Simulation summary

## Hf3 S5 Se3 Zr1 (Pm, No. 6), chlorine on the sulfur site (site 3 of 5), 1 out of 10
MACE-MPA-0+D3(BJ) (machine-learned potential) results
substitutional energy: -0.42 eV

## Ga2 Pt9 Sn1 (P$\bar{3}$m1, No. 164)
DFT (PBEsol) results
mass density: 18.37 g/cm3
average nearest-neighbor distance ⟨d$_{NN}$⟩: 2.750 Å
cell parameter a: 5.561 Å
unit-cell parameter c: 6.798 Å
mean bond length at the Ga site for 12-fold coordination: 2.770 Å
mean bond length at the Sn site for 12-fold coordination: 2.796 Å

## Ga2 In2 K1 (I4/mmm, No. 139), (100) surface, 6.9-Å-thick slab
DFT (PBE) results
remark: doubtful
electronic DOS in a window of about ±0.2 eV centered on the Fermi energy: 0.461 states/eV per atom

## In2GaAl3N6 (Cm), neutral N vacancy (next to 3 Al and 1 In), 36-atom cell
revPBE+D3 results
computed widest band gap in the vicinity of the Fermi level: 2.117 eV
computed HOMO-LUMO energy gap ΔE$_{HL}$: 0.000 eV

## NaBi (P4/mmm), neutral Bi interstitial, 32-atom cell
DFT (PBEsol) results
electronic DOS in a window of about ±0.4 eV centered on the Fermi energy: 0.386 states/eV per atom

## Ba1 In4 Si3 (P4/mmm, No. 123)
DFT (PBE) results
cell parameter a: 4.766 Å
unit-cell parameter c: 9.295 Å

## HfZrSe4 (P-3m1), neutral Zr vacancy, 24-atom cell, from the pure elements
PBE+D3(BJ) results
formation energy E$_f$: 7.27 eV

## ScTlS2 (P63/mmc), Hg substituting for Tl, 1 in 8
PET-OMAD-S (machine-learned potential) results
substitutional energy: 1.00 eV